Computed values

Calculations on Se replacing S (next to 2 Mg and 2 Zn) in ordered Mg0.25Zn0.75S in #25 (1 in 16) with HSE06 yield an energy of substitution of 0.30 eV.

With PBEsol, we obtain for Cd replacing Al in Al2Zn9Y3 in #12 (1 in 4) an energy of substitution of 0.34 eV.

Calculations on Al replacing Zn in Zn2Pt3Ti2 in #166 (1 in 8) with mBEEF (remark: doubtful: it includes the strain energy of another functional's geometry) yield an energy of substitution of -0.67 eV.

Calculations on Cu replacing Hg in Hg2Cd2SeTe3 in #25 (1 in 8) with PBEsol yield an energy of substitution of 0.52 eV.

Calculations on B replacing Ge in copper germanium sulphide in #44 (1 in 5) with PBEsol yield an energy of substitution of 0.00 eV.

Calculations on Au substituting for Si in SiC2N4 in Pn-3m (1 in 8) with HSE06 yield an energy of substitution of 11.26 eV.

With LDA, we obtain for Ca substituting for Mg (site 1 of 2) in Mg3WPt12 in P4/mmm (1 in 6) (remark: doubtful: it includes the strain energy of another functional's geometry) an energy of substitution of 0.09 eV.

Calculations on Hg replacing Cd (next to 4 S) in Zn3CdS3Se in #156 (1 in 8) with PBEsol yield an energy of substitution of 0.92 eV.

Calculations on Hf substituting for Sc in NiAs-type ScTe in P63/mmc (1 in 24) with MACE-MPA-0 (machine-learned potential) yield an energy of substitution of 1.42 eV.

With AM05, we obtain for Ni replacing Au in ZnAu2Pt in #123 (1 in 16) (remark: doubtful: it includes the strain energy of another functional's geometry) an energy of substitution of 0.06 eV.

With LDA, we obtain for Si substituting for Ga (4-fold site) in In4Ga2N5As in P1 (1 in 4) (remark: doubtful: it includes the strain energy of another functional's geometry) an energy of substitution of -0.21 eV.

With r2SCAN+SOC, we obtain for Ag replacing Ta in MoTaN in #129 (1 in 8) an energy of substitution of 4.14 eV.

With PBEsol, we obtain for Sn replacing Ti (7-fold site) in Ti5Se4 in #87 (1 in 15) an energy of substitution of 3.04 eV.

With PBEsol, we obtain for S replacing As (site 3 of 4) in Al3In3N2As4 in #156 (1 in 12) an energy of substitution of -0.93 eV.

With r²SCAN, we obtain for Sn substituting for As (next to 4 Al) in InAl3As2Sb2 in P3m1 (1 in 8) an energy of substitution of 1.74 eV.

Calculations on Pd replacing Cu (next to 4 Al and 8 Cu) in Al4Cu5 in #139 (1 in 15) with r²SCAN yield an energy of substitution of -1.29 eV.

With PBEsol, we obtain for Rh replacing Co (site 1 of 2) in Co2Sr2O5 in #8 (1 in 8) an energy of substitution of 0.86 eV.

With PET-OMat-S (machine-learned potential), we obtain for Y substituting for Ti in B11 TiAg in P4/nmm (1 in 16) an energy of substitution of 0.70 eV.

Calculations on Cd substituting for Cu in Cu2SnTe3 in Cm (1 in 10) with LDA (remark: doubtful: it includes the strain energy of another functional's geometry) yield an energy of substitution of -0.03 eV.

Calculations on Zr replacing Hf (8-fold site) in Sn3Hf5 in #193 (1 in 20) with HSE06 yield an energy of substitution of -0.33 eV.

With r²SCAN, we obtain for Hf replacing Ti in GaZn2Ir4Ti in #123 (1 in 4) (remark: doubtful: two programs disagree under PBEsol) an energy of substitution of 0.04 eV.

With HSE06, we obtain for As replacing Si (site 9 of 10) in SnGeSi10 in #156 (1 in 40) an energy of substitution of 0.58 eV.

Calculations on Ir replacing Hf in rock-salt hafnium(IV) carbide (1 in 16) with r²SCAN yield an energy of substitution of 4.72 eV.

With HSE06, we obtain for Cd replacing Mg in Y3MgO in #166 (1 in 7) an energy of substitution of -0.72 eV.